First-principles data

Q: What does LDA give for Cd substituting for Na (site 1 of 2) in rhombohedral Na$_{2}$LiIrCl$_{6}$ in #146 (1 in 8)?
A: The net spin magnetisation per cell is 0.997 μB and the maximum atom-resolved spin moment is 0.173 μB.

Q: What does GGA-PBEsol give for a neutral As vacancy in CsRb2Au3As2 in R-3m (32-atom cell) (remark: doubtful)?
A: The net spin magnetisation per cell is 0.250 μB and the maximum atom-resolved spin moment is 0.014 μB.

Q: What does r²SCAN give for Nb substituting for Y in A-type Y$_{2}$O$_{3}$ in #164 (1 in 18)?
A: The net spin magnetisation per cell is 2 μB.

Q: What does GGA-PBEsol give for a neutral vacant Se site in CoK5O2Se in P4/mmm, tetragonal (36-atom supercell)?
A: The net spin magnetisation per cell is 8 μB and the maximum atom-resolved spin moment is 1.645 μB.

Task: estimate the SOGGA11 result for Sn substituting for As (site 1 of 4) in InGa3P2As2 in R3m (1 in 12) (remark: doubtful).
Answer: net spin magnetisation per cell 0.002 μB and maximum atom-resolved spin moment 0.000 μB

Q: What does GGA-PBEsol give for a neutral Ta-site vacancy in monoclinic VTaO$_{4}$ in #12 (36-atom cell) (remark: doubtful: it relaxed to a cell whose proportions differ from the given one's by over 8%)?
A: The net spin magnetisation per cell is 7 μB and the maximum atom-resolved spin moment is 1.259 μB.

Q: What does HSEsol give for Ni substituting for Au in Pd2Au2Bi in P4/mbm (1 in 12) (remark: doubtful)?
A: The net spin magnetisation per cell is 0.992 μB and the maximum atom-resolved spin moment is 0.990 μB.

Task: estimate the r²SCAN result for Sc substituting for Ca in monoclinic CaCuF$_{5}$ in #15 (1 in 4) (remark: not the ground state).
Answer: net spin magnetisation per cell 7 μB and maximum atom-resolved spin moment 1.174 μB

Q: What does DD-RSH-CAM give for Fe substituting for As (6-fold site) in monoclinic As$_{2}$Te$_{3}$ (1 in 12)?
A: The net spin magnetisation per cell is 5 μB and the maximum atom-resolved spin moment is 3.994 μB.

Task: estimate the HSEsol result for P substituting for Si (site 4 of 4) in monoclinic TiSi$_{4}$C$_{5}$ in #8 (1 in 12) (remark: doubtful).
Answer: net spin magnetisation per cell 0.250 μB and maximum atom-resolved spin moment 0.059 μB

Task: estimate the r2SCAN+rVV10 result for Fe substituting for Zn in hexagonal ZnTe in #186 (12.5% Fe).
Answer: net spin magnetisation per cell 4 μB and maximum atom-resolved spin moment 3.435 μB

Task: estimate the r2SCAN+rVV10 result for Pb substituting for Y in orthorhombic YVO$_{4}$ in #63 (1 in 6).
Answer: net spin magnetisation per cell 1 μB and maximum atom-resolved spin moment 0.201 μB

Q: What does r2SCAN+rVV10 give for Mn substituting for Cd in tetragonal CdAs$_{2}$ in #98 (1 in 16)?
A: The net spin magnetisation per cell is 5 μB and the maximum atom-resolved spin moment is 4.479 μB.

Q: What does r²SCAN give for Cd substituting for Al in monoclinic GaAlS$_{2}$Se in #8 (1 in 6)?
A: The net spin magnetisation per cell is 0.997 μB and the maximum atom-resolved spin moment is 0.426 μB.

Task: estimate the r²SCAN result for Na substituting for Sr in monoclinic SrAl$_{4}$O$_{7}$ in #15 (1 in 4).
Answer: net spin magnetisation per cell 1 μB and maximum atom-resolved spin moment 0.444 μB

Q: What does PBEsol+SOC give for Se substituting for I in rhombohedral KICl$_{2}$ in #166 (1 in 7)?
A: The net spin magnetisation per cell is 1.001 μB, the maximum atom-resolved spin moment is 0.482 μB and the maximum on-site orbital magnetic moment (absolute value) is 0.439 μB.